Computed values

monoclinic Cu₂ZrTe₂S in C2/m
functional: r2SCAN meta-GGA
Pugh's ratio B/G: 2.08
longitudinal wave velocity: 3.64 km s⁻¹
S-wave velocity V_S: 1.97 km s⁻¹
average acoustic velocity: 2.20 km s⁻¹
characteristic Debye temperature Θ: 228 K
theoretical minimum κ_L: 0.51 W/(m K)